Calculations on InO<sub>14</sub>P<sub>4</sub>Sb (space group Pna2<sub>1</sub>) with HSE06 hybrid DFT yield a theoretical lowest direct bandgap of 5.42 eV.
Calculations on Sn3Sb2Te3 (space group P4/mmm) with r2SCAN meta-GGA yield an atomic volume of 31.3 Å³ per atom.
Calculations on TcAlSi (space group C2/m) with r²SCAN+rVV10 yield an electron density-of-states effective mass of 1.09 m_0, a minimum directional electron effective mass of 0.42 m_0, an effective electron mass m<sub>n</sub>* in the direction of largest mass of 1.52 m_0, a splitting between the lowest and next conduction bands at the conduction band minimum of 1.32 eV, a m*<sub>DOS</sub>,h of 1.28 m_0 and a smallest principal effective mass of holes of 0.33 m_0.
With r2SCAN meta-GGA, we obtain for YTh2C (space group P-3m1) a mass per unit volume of 8.52 g/cm³, an E<sub>hull</sub> (compound itself excluded from the hull) of 102 meV atom⁻¹ and a cohesion energy of 6.07 eV/atom.
With DFT (PBEsol), we obtain for Pb<sub>2</sub>SnSr (space group P4/mmm) a net spin moment of 0.00 μ_B/atom.
Calculations on F<sub>6</sub>PbTe (space group Fdd2) with r2SCAN meta-GGA yield a mass per unit volume of 6.14 g/cm³, an E<sub>hull</sub> (compound itself excluded from the hull) of 9 meV atom⁻¹ and a cohesion energy of 3.68 eV/atom. In experiments on F6PbTe (phase not stated), the density is 6.04 g/cm³ (powder, monoclinic, calculated from lattice parameters).
With r²SCAN+rVV10, we obtain for CaCl2-type calcium bromide (temperature: 300) a four-phonon contribution to the total scattering rate of heat-carrying phonons at 300 K (BTE, r2SCAN) of 23 % and a mean free path above which phonons carry half of the heat at 300 K (Boltzmann transport, r²SCAN) of 7.0 nm.
With r2SCAN meta-GGA, we obtain for perovskite potassium magnesium fluoride a formation enthalpy of -3.58 eV/atom.
With r2SCAN meta-GGA, we obtain for Ru<sub>2</sub>TcY<sub>3</sub> (space group P-3m1) a spectral width of the hyperbolic region of 0.00 eV, a chroma C* of 9, a lightness in CIE L*a*b* colour space of 74, a color coordinate a* of 2, a b* value of 9 and a lowest principal plasma energy of 5.96 eV.
With DD-r²SCANH with spin-orbit coupling, we obtain for F<sub>3</sub>NaPb (space group P6<sub>3</sub>) an offset of the lowest direct gap above the band gap computed with DD-r²SCANH of 0.41 eV.
Calculations on AuRhS<sub>2</sub> (space group R-3m) with r2SCAN meta-GGA yield a mass per unit volume of 7.96 g/cm³, an E<sub>hull</sub> (compound itself excluded from the hull) of -71 meV atom⁻¹ and a cohesion energy of 4.20 eV/atom.
With r²SCAN+rVV10, we obtain for ClIN<sub>2</sub>Zr<sub>2</sub> (space group R3m) an electron density-of-states effective mass of 2.87 m_0, a minimum directional electron effective mass of 0.56 m_0, a splitting between the lowest and next conduction bands at the conduction band minimum of 1.22 eV, a m*<sub>DOS</sub>,h of 2.17 m_0, a smallest principal effective mass of holes of 0.46 m_0 and a vertical energy spacing from the valence band edge to the next band below of 0.00 eV.
Calculations on 3R-zinc indium sulfide with r²SCAN+rVV10 yield a formation enthalpy of -0.76 eV/atom.
Calculations on Li2Cd3SiAs4 (space group I-42m) with r2SCAN meta-GGA yield an atomic volume of 21.9 Å³ per atom.
With PBE, from the optical spectrum, we obtain for Au<sub>2</sub>BaPt (space group Cmcm) (wavelength: 633, thickness: 10) an intraband plasma energy ħω_p of 3.42 eV.
With vdW-DF-cx, we obtain for monoclinic NaSbS2 (space group C2/c) a mass per unit volume of 3.69 g/cm³ and an E<sub>hull</sub> (compound itself excluded from the hull) of -56 meV atom⁻¹. Experiment gives NaSbS2 (β, NaCl type, high-temperature modification, Fm-3m) a density of 3.54 g/cm³ (directly measured, not X-ray density).
With HSE06 hybrid DFT, we obtain for HRbTe (space group R3m) a theoretical lowest direct bandgap of 3.39 eV.
With r²SCAN+rVV10, we obtain for C<sub>2</sub>Lu<sub>4</sub>PbSb (space group P-6m2) a net spin moment of 0.00 μ_B/atom.
Calculations on I<sub>2</sub>O<sub>5</sub>Sc<sub>2</sub>Sr<sub>3</sub> (space group Cmmm) with r²SCAN+rVV10 yield a theoretical lowest direct bandgap of 4.46 eV.
With r2SCAN meta-GGA, we obtain for magnesium sulfide (MgS) (space group P3m1) a formation enthalpy of -1.61 eV/atom. As measured, MgS (Fm-3m) has a formation enthalpy of -346 kJ/mol (298.15 K).
With r2SCAN meta-GGA, we obtain for MgAg (space group I41/amd) a theoretical VBM–CBM gap of 0.00 eV. As measured, MgAg (Pm-3m) has a band gap of 0 eV (metallic, no gap).
Calculations on BLiO<sub>4</sub>Zn<sub>2</sub> (space group Pnma) with r²SCAN, averaged at 300 K yield an average hole effective mass of 3.03 m_0.
With r2SCAN meta-GGA, we obtain for CaHO<sub>4</sub>Ta (space group Pc) (remark: without LO-TO splitting) a maximum zone-center phonon frequency (no LO-TO splitting) of 3310 cm-1.
Calculations on Li<sub>2</sub>SO<sub>4</sub>·H<sub>2</sub>O (space group P2<sub>1</sub>) with r2SCAN meta-GGA yield a mass per unit volume of 2.08 g/cm³, an E<sub>hull</sub> (compound itself excluded from the hull) of -2 meV atom⁻¹ and a cohesion energy of 4.24 eV/atom. Measurements on it find a density of 2.06 g/cm³ (given as specific gravity).